DFT results

SrCaZrTiO6 (I-4)
functional: MACE-MPA-0 (machine-learned potential)
remark: doubtful: the cell and its end members may not have kept one structure
energy of mixing from Sr2ZrTiO6 and Ca2ZrTiO6 in the I4/m structure: 1.055 meV/atom